{"formula": "monoclinic BaNi2S4(001)", "sg": "P2_1/m", "case": "half a plane of BaS termination above S, from the bulk band edges", "xc": "r2SCAN", "electron affinity [eV]": 3.58}
{"formula": "monoclinic Ga2Si2O7(100)", "sg": "P2_1/c", "case": "O termination above Ga, O and Si, from the bulk band edges", "xc": "HSE06", "electron affinity [eV]": 4.10}
{"formula": "monoclinic lithium beryllium silicate (Li2BeSiO4)", "sg": "Pc", "case": "(011) face, half a plane of Li termination above LiO, from the bulk band edges", "xc": "r2SCAN", "electron affinity [eV]": -0.41}
{"formula": "monoclinic Al2Ge2O7(110)", "sg": "C2/c", "case": "half a plane of Ge2O2 termination above O, from the bulk band edges", "xc": "HSE06", "electron affinity [eV]": 3.12}